First-principles data

Within HSE06, trigonal CrGa2S4 in P-3m1, trigonal (-1.5% biaxial strain in the (0001) plane) is found to have a largest local spin magnetic moment μ_spin of 3.667 Bohr magnetons. Within PBEsol+U, orthorhombic Cu2O6SiSn in Pmm2, orthorhombic (remark: not the ground state; doubtful: it relaxed to a cell whose proportions differ from the given one's by over 8%) is found to have a largest local spin magnetic moment μ_spin of 0.753 Bohr magnetons. cubic F3TlV in Pm-3m, cubic was studied in PBEsol+SOC, where its largest local spin magnetic moment μ_spin equals 2.605 Bohr magnetons and its maximum magnitude of the site-projected orbital moment equals 0.027 Bohr magnetons. Within HSE06, Fr2MnI6 in Fm-3m is found to have a largest local spin magnetic moment μ_spin of 4.010 Bohr magnetons. monoclinic HgMnO2Se2Sr2 in Cm, monoclinic was studied in WC, where its largest local spin magnetic moment μ_spin equals 4.212 Bohr magnetons. Within GGA-PBEsol, CoPtF6 in R-3 (+1.6% biaxial strain in the (10-10) plane, other dimensions held) is found to have a largest local spin magnetic moment μ_spin of 2.589 Bohr magnetons, an E_strained − E_unstrained of 2.231 meV atom⁻¹ and a mean in-plane normal stress in the tension-positive convention of 1.757 GPa. tetragonal BrCl5K2Mn in I4mm, tetragonal was studied in SCAN+rVV10, where its largest local spin magnetic moment μ_spin equals 2.969 Bohr magnetons. orthorhombic AlCrS3 in Cmc21, orthorhombic was studied in DD-r²SCANH, where its largest local spin magnetic moment μ_spin equals 2.951 Bohr magnetons. Within GGA-PBEsol, Cs2MoF5 in P4/mmm (remark: not the ground state) is found to have a largest local spin magnetic moment μ_spin of 1.865 Bohr magnetons. Within r²SCAN0, KGdTe2 in R-3m is found to have a largest local spin magnetic moment μ_spin of 6.855 Bohr magnetons. MnTiF6 in R-3 (on the lattice of MnNiF6) was studied in GGA-PBEsol, where its largest local spin magnetic moment μ_spin equals 4.189 Bohr magnetons. triclinic F6MnSn in P-1, triclinic was studied in GGA-PBEsol, where its largest local spin magnetic moment μ_spin equals 4.287 Bohr magnetons.